Q: What does LAK ΔSCF on r2SCAN geometries give for the nearest metal to an H on metal at an O vacancy holding one H (charge -1; with two electrons trapped on metals) in amorphous InGaZnO4 of low density (5.24 g/cm³) (remark: not checked against measurements; a learned potential made the glass; without the cell's charged background, about 0.2 eV higher per unit of positive charge; some sites may ionize in a larger cell; most sites are probably less stable than at charge +1)?
A: The core-level Zn 2p binding-energy shift (relative to its element's mean in the defect-free film, mean over 8 sites where that is Zn) is 0.03 eV, the core-level Zn 2p binding-energy shift (relative to its element's mean in the defect-free film, lowest of 8 sites where that is Zn) is -0.59 eV and the core-level Zn 2p binding-energy shift (relative to its element's mean in the defect-free film, highest of 8 sites where that is Zn) is 0.54 eV.